Simulation summary

Task: estimate the r²SCAN result for the (100) Ca3 Ge13 Ir4 surface (Pm-3n, no. 223).
Answer: specific surface energy 0.93 J m-2

Q: What does r²SCAN give for the (0001) N6 Sc1 Sn2 Zr6 surface (R-3m, no. 166)?
A: The specific surface energy is 0.58 J m-2.

Task: estimate the r2SCAN+rVV10 result for the (0001) Ga8 S5 Te3 surface (R3m, no. 160).
Answer: specific surface energy 0.13 J m-2

Task: estimate the r2SCAN+rVV10 result for the (021) surface of Ba2Pt3 (Cmce).
Answer: specific surface energy 0.93 J m-2

Q: What does r²SCAN give for the (310) Al14 Ca2 O32 Sr10 Te1 surface (I-4, no. 82) (remark: may be polar)?
A: The specific surface energy is 1.21 J m-2.

Task: estimate the r²SCAN result for the (111) surface of Cu6InGe (P4/mmm).
Answer: specific surface energy 1.14 J m-2

Task: estimate the r2SCAN+rVV10 result for the (132) In1 Ru2 Y3 surface (Cmcm, no. 63).
Answer: specific surface energy 1.42 J m-2

Q: What does r²SCAN give for the (110) surface of gadolinium oxyhydride (GdHO) (F-43m, no. 216)?
A: The specific surface energy is 1.05 J m-2.

Task: estimate the r²SCAN result for the (201) Ba2 Hf1 O6 Ta1 surface (P4/mmm, no. 123).
Answer: specific surface energy 1.26 J m-2

Q: What does r²SCAN give for the (100) orthorhombic lanthanum gallate surface (Pnma, no. 62)?
A: The specific surface energy is 1.31 J m-2.

Task: estimate the r²SCAN result for the (0001) surface of Ti3Au2N2 (R-3m).
Answer: specific surface energy 1.05 J m-2

Task: estimate the r²SCAN result for the (100) Cs1 Cu2 I4 O1 Y1 surface (C2/m, no. 12) (a different cut).
Answer: specific surface energy 0.08 J m-2

Task: estimate the r²SCAN result for the (103) Ga4 Sc1 Y1 surface (Imm2, no. 44).
Answer: specific surface energy 1.06 J m-2

Q: What does r²SCAN give for the (011) Al2 La2 Os1 Pt1 surface (Pmc21, no. 26)?
A: The specific surface energy is 0.99 J m-2.

Q: What does r²SCAN give for the (110) surface of Mn3Ga7 (C2/m) (remark: perhaps lowered by a distortion)?
A: The specific surface energy is 0.86 J m-2.

Q: What does r2SCAN+rVV10 give for the (0001) As3 Ba4 Cs1 Li3 surface (P-6m2, no. 187)?
A: The specific surface energy is 0.04 J m-2.